Calculated properties

BaPdIn3 (space group I4mm) by DFT-r2SCAN => real part of the dielectric constant at a wavelength of 633 nm -11, imaginary part of the dielectric function at 633 nm 12
tetragonal Cs2YbMgBi2 (space group P-4m2) by DFT-HSE06 => calculated smallest direct band-gap energy E_g,dir 1.22 eV, calculated energy gap including spin-orbit interaction 0.72 eV, calculated lowest direct bandgap including spin-orbit interaction 0.75 eV